Computed values

| Formula | Symmetry | Functional | Principal component of the electric field gradient at the magnesium site [×10²¹ V/m²] | Asymmetry parameter of the electric field gradient at Mg | Unsigned quadrupole coupling constant (QCC) of Mg [MHz] | Highest Mg NQR frequency [MHz] |
|---|---|---|---|---|---|---|
| Mg2Cu6P5 | I4/mmm | r2SCAN | -0.21 | 0.00 | 1.00 | 0.301 |